First-principles data

| Compound | Symmetry | Functional | Result |
|---|---|---|---|
| Nb3Ta5O12 | P1 | DFT-HSE06 | mean distance from Ta to its 5 nearest neighbours 2.080 Å |
| Mo4Ta2C5 | P1 | DFT-r2SCAN | mean distance from Ta to its 5 nearest neighbours 2.171 Å |
| NbVTaTiO8 | Pmm2 | DFT-PBEsol | mean distance from Ta to its 5 nearest neighbours 1.945 Å |
| NbTaIn2O8 | C2 | DFT-r2SCAN | mean distance from Ta to its 5 nearest neighbours 1.988 Å; mean distance from Nb to its 5 nearest neighbours 1.955 Å |
| NbTa3O10 | Pm | DFT-r2SCAN | mean distance from Ta to its 5 nearest neighbours 1.927 Å; mean distance from Nb to its 5 nearest neighbours 1.926 Å |